Simulation summary

Hf4Ir4Co4Zn3In [P-43m]
functional: DFT (r2SCAN)
remark: doubtful: it includes the strain energy of another functional's geometry
ΔE_mix vs. F-43m HfIrCoIn and F-43m HfIrCoZn: 1.120 meV atom⁻¹

Ag4Al3Sr2Zn [#115]
functional: DFT (PBEsol)
electronic density of states near the Fermi level (within about 0.4 eV): 0.540 states/eV per atom

Ca2GaIr2Si [#99], Ir_{Ca}^{0} (8-fold site), 24-atom supercell, elemental reference states
functional: r2SCAN+SOC
defect formation enthalpy ΔHf: 2.78 eV

STeZn2 [#122]
functional: PET-MAD-S 1.6+D3(BJ) (machine-learned potential)
mean atomic volume: 23.3 Å^3/atom

GaO3Si [#162]
functional: MACE-MPA-0 (machine-learned potential)
second-order elastic constant C44: 46.10 GPa
highest zone-center phonon frequency of the computed cell: 802.1 cm^-1
polycrystalline Poisson's ratio ν (Hill average): 0.273
vL (polycrystal): 7.128 km/s
speed of sound (shear waves, polycrystal): 3.981 km/s
Debye temperature from elastic wave velocities: 576.2 K

Mg3Pb4S3Se4 [#8], Sb_{Se} (site 4 of 4), 1-in-12 replacement
functional: hybrid DFT (HSE06)
computed maximum gap around the Fermi energy: 0.497 eV
computed HOMO-LUMO energy gap ΔEHL: 0.000 eV

FePTi [#189]
functional: hybrid DFT (HSE06)
electronic density of states near the Fermi level (within about 0.2 eV): 0.400 states/eV per atom

KLiS [P63/mmc], (11-20) surface, 10.4 Å film
functional: PET-OMat-S (machine-learned potential)
surface energy per unit area: 0.46 J/m^2

AlAu3Ba4 [#25], V_{Ba}^{0} (site 4 of 4), supercell of 32 atoms
functional: DFT (r2SCAN)
average outward displacement of the defect's nearest neighbors: 0.098 Å
maximum atomic displacement in the host lattice: 0.293 Å

NiRuW2 [#139], (100)-oriented surface, t_film = 5.7 Å
functional: DFT (PBEsol)
work function φ: 4.58 eV

Au2Pd6V [#12]
functional: hybrid DFT (HSE06)
remark: doubtful: it includes the strain energy of another functional's geometry
E_f: -0.27 eV atom⁻¹

Bi2Te3-type indium(III) telluride, Zr_{In}, 1-in-14 replacement
functional: r2SCAN+D3(BJ)
length of lattice vector a: 4.246 Å
cell parameter along the c axis: 30.23 Å
mean dopant-site bond length (CN = 6): 2.939 Å
change in cell volume per atom: 1.987 %